Calculated properties

ErPtSi in P-62m / DFT-PBE (remark: 4f moments left out) / magnetic moment: 0.00 μB per atom
Ti2In2Ba4O11 in Amm2, no. 38 / DFT-HSE06 / magnetic moment: 0.00 μB per atom
IrK2Cs2O4 in C2/m, no. 12 / DFT-r2SCAN / magnetic moment: 0.00 μB per atom
AlZn2La in Cmcm, no. 63 / DFT-PBE / magnetic moment: 0.00 μB per atom
CrMnY2O7 in Imma, no. 74 / DFT-HSE06 / magnetic moment: 0.45 μB per atom
Ce4NiSb4 in Immm / DFT-r2SCAN / magnetic moment: 0.43 μB per atom
GeH4 in I4_1/amd, no. 141 / r²SCAN+rVV10 / magnetic moment: 0.00 μB per atom
TaSnS2 in P6_3/mmc, no. 194 / HSEsol / magnetic moment: 0.00 μB per atom
Au2Al2Sn in P63/mmc / DFT-r2SCAN / magnetic moment: 0.00 μB per atom
Sn2BrF3 in Cmcm, no. 63 / r²SCAN+rVV10 / magnetic moment: 0.00 μB per atom
PbCaSr in P-62m, no. 189 / DFT-r2SCAN / magnetic moment: 0.00 μB per atom
MoCl3 in Pnna, no. 52 / r²SCAN+U+rVV10 / magnetic moment: 0.00 μB per atom
EuAsO4 in I41/amd / DFT-PBE / magnetic moment: 1.00 μB per atom
FeBa2H6 in Fm-3m, no. 225 / DFT-r2SCAN / magnetic moment: 0.00 μB per atom
Zr2Ti6Ta in P3m1 / DFT-r2SCAN / magnetic moment: 0.08 μB per atom
WHg2O4 in C2/c, no. 15 / r²SCAN+rVV10 / magnetic moment: 0.00 μB per atom
BaPdC2O6 in R-3, no. 148 / DFT-r2SCAN (remark: the magnetic order is undecided) / magnetic moment: 0.20 μB per atom
CdCsAs in P-6m2, no. 187 / DFT-r2SCAN / magnetic moment: 0.00 μB per atom
NaKH2 in P4/mmm, no. 123 / DFT-r2SCAN / magnetic moment: 0.00 μB per atom
InLa4I5 in C2/m, no. 12 / optB86b-vdW / magnetic moment: 0.00 μB per atom
CrFeCs2F8 in P-62m, no. 189 / r²SCAN+rVV10 (remark: the magnetic order is undecided) / magnetic moment: 0.06 μB per atom
TaCoGa8 in Pm-3m / DFT-r2SCAN / magnetic moment: 0.00 μB per atom
AlFe8Sc3 in P3m1, no. 156 / DFT-r2SCAN / magnetic moment: 0.00 μB per atom
Ga2Os3Ge3 in P-4n2, no. 118 / DFT-r2SCAN / magnetic moment: 0.00 μB per atom
antifluorite Li2Se / DFT-HSE06 / magnetic moment: 0.00 μB per atom
VCuBr3 in Cmcm, no. 63 / r²SCAN+U+rVV10 / magnetic moment: 0.00 μB per atom
fresnoite (TiBa2Si2O8) / DFT-r2SCAN / magnetic moment: 0.00 μB per atom
NiNa3O3 in Pc, no. 7 / DFT-r2SCAN / magnetic moment: 0.00 μB per atom
TiCl2 in C2/c / r²SCAN+U+rVV10 / magnetic moment: 0.00 μB per atom
NaPrMn2O6 in Cmmm / DFT-r2SCAN (remark: 4f moments left out) / magnetic moment: 0.00 μB per atom
Ni2CaSi4 in I4/mmm, no. 139 / DFT-r2SCAN / magnetic moment: 0.00 μB per atom
Ba2RhO4 in I4/mmm / DFT-r2SCAN (remark: the magnetic order is undecided) / magnetic moment: 0.16 μB per atom